First-principles data

Pb₃Zr₂TiO₉ [Amm2] (-1.5% biaxial strain in the (100) plane) was studied in MACE-MPA-0 (machine-learned potential), where its energy difference ΔE with respect to the unstrained lattice equals 3.611 meV/atom and its average in-plane stress (tensile positive) equals -2.830 GPa. A freestanding sheet of molybdenum(IV) telluride (+4.8% uniaxial strain along a shortest lattice vector, other dimensions held) was studied in DFT-PBEsol, where its energy difference ΔE with respect to the unstrained lattice equals 19.43 meV/atom and its uniaxial stress (tension positive) equals 3.564 N/m. GeSi₂N₄ [Cc] (-2.25% biaxial strain in the (001) plane, other dimensions held) was studied in GFN1-xTB (tight binding), where its energy difference ΔE with respect to the unstrained lattice equals 15.85 meV/atom and its average in-plane stress (tensile positive) equals -10.90 GPa. Within DFT (LDA), In₅N₂As₃ [C2] (-1.5% biaxial strain in the (001) plane) is found to have an energy difference ΔE with respect to the unstrained lattice of 3.872 meV/atom and an average in-plane stress (tensile positive) of -1.924 GPa. Within DFT-PBE, TiSi2O6 [C222] (+1.5% shear strain between [001] and [100]) is found to have an energy difference ΔE with respect to the unstrained lattice of 0.198 meV/atom and a shear stress of 0.280 GPa. Within rigid-ion Morse (force field), CoTiO3 [R-3] (-3% biaxial strain in the (10-10) plane) is found to have an energy difference ΔE with respect to the unstrained lattice of 18.58 meV/atom and an average in-plane stress (tensile positive) of -9.765 GPa. Within DFT-PBEsol, CaCdMo₂O₈ [I4̄] (+0.5% biaxial strain in the (100) plane) is found to have an energy difference ΔE with respect to the unstrained lattice of 0.184 meV/atom and an average in-plane stress (tensile positive) of 0.664 GPa. ordered Sn₀.₂₅Ge₀.₂₅Si₀.₅O₂ [Cmm2] (-2% biaxial strain in the (001) plane) was studied in rigid-ion Morse (force field), where its energy difference ΔE with respect to the unstrained lattice equals 11.93 meV/atom and its average in-plane stress (tensile positive) equals -10.50 GPa.